{"formula": "AlSiCN", "sg": "P3m1", "xc": "HSE06 with spin-orbit coupling", "Rashba character of the spin texture around the valence band maximum in HSE06 [%]": 0.00}
{"formula": "K₂Sb₄O₁₁", "sg": "C2/m", "xc": "DD-r2SCANH with spin-orbit coupling", "offset of the lowest direct gap above the band gap computed with DD-r²SCANH [eV]": 0.04}
{"formula": "(112̄0) CaAl₂As₂O₇ surface", "sg": "R32", "xc": "r2SCAN", "specific surface energy [J/m²]": 0.82}
{"formula": "Li₆UO₆ (hexalithium uranate)", "sg": "R3̄m", "case": "temperature: 300, mass of: U, mass: 48.0", "xc": "Boltzmann equation in r2SCAN, with U's mass set to 48", "coherence fraction κ_C/(κ_P + κ_C) at 300 K from r2SCAN BTE calculations with one element's mass modified [%]": 6.29, "relative weight of four-phonon processes in the scattering of heat-conducting phonons at 300 K after changing the mass of one atomic species (r2SCAN Boltzmann transport) [%]": 6.9, "Λ_50 at 300 K (phonon BTE, r2SCAN, mass of one element changed) [nm]": 33.3, "a-axis lattice thermal conductivity κ_lat at 300 K with mass substitution on one element (r2SCAN, phonon BTE) [W m⁻¹ K⁻¹]": 12.83, "κ_L along b at 300 K (r2SCAN, phonon BTE, modified mass for one element) [W m⁻¹ K⁻¹]": 12.83, "lattice thermal conductivity along the c axis at 300 K (BTE, r2SCAN, one element's mass modified) [W m⁻¹ K⁻¹]": 13.31}
{"formula": "SrSn2P2", "sg": "R-3m", "xc": "r2SCAN", "κ-weighted median phonon MFP (r2SCAN, BTE, 300 K) [nm]": 32.7, "four-phonon contribution to the total scattering rate of heat-carrying phonons at 300 K (BTE, r2SCAN) [%]": 17.5}
{"formula": "(112̄6) Fe₆Co surface", "sg": "R3̄m", "xc": "r2SCAN", "specific surface energy [J/m²]": 2.70}
{"formula": "ZrSnO4", "sg": "P2/c", "case": "(110) surface", "xc": "r2SCAN+rVV10", "specific surface energy [J/m²]": 1.63}
{"formula": "TbPO₄ (terbium orthophosphate)", "sg": "I4₁/amd", "xc": "r2SCAN", "density [g/cm^3]": 5.82, "E_compound − E_competing phases [meV per atom]": -203}
{"formula": "(101̄1) BaSn₂ surface", "sg": "P3̄m1", "xc": "r2SCAN", "electron work function [eV]": 3.39}
{"formula": "Sr4Cu2O7", "sg": "P21/c", "case": "(100) surface", "xc": "r2SCAN+rVV10", "E_vac − E_VBM [eV]": 3.54}
{"formula": "Zr23S32", "sg": "P1", "xc": "r2SCAN, from the optical spectrum", "Drude plasma frequency [eV]": 2.03}
{"formula": "anti-Ruddlesden–Popper Ca₄Bi₂O", "xc": "r2SCAN+rVV10", "magnetic moment per atom [Bohr magnetons per atom]": 0.00}